Computed values

compound; symmetry; functional; result
Hg3Te2At2; I212121; HSE06; calculated minimum direct band gap 1.87 eV
CaCd4Mn2O8; Immm; r2SCAN; "density 6.21 g/cm³; E_coh per atom 4.12 eV per atom"